DFT results

Within r²SCAN, Nb2IrB2 (space group P4/mbm) is found to have an electron occupation of the 4d subshell per niobium atom of 4.1, a centroid of the occupied Nb 4d PDOS (EF = 0) of -3.48 eV, an electron occupation of the 5d subshell per iridium atom of 7.7, a centroid of the occupied Ir 5d PDOS (EF = 0) of -4.11 eV, an electron occupation of the 2p subshell per boron atom of 2.6 and a centroid of the occupied B 2p PDOS (EF = 0) of -4.36 eV. ordered YIn0.5Ga4.5 (space group P4/mmm) was studied in r²SCAN, where its electron occupation of the 4s subshell per gallium atom equals 1.2, its centroid of the occupied Ga 4s PDOS (EF = 0) equals -5.73 eV, its electron occupation of the 4p subshell per gallium atom equals 1.9 and its centroid of the occupied Ga 4p PDOS (EF = 0) equals -3.52 eV.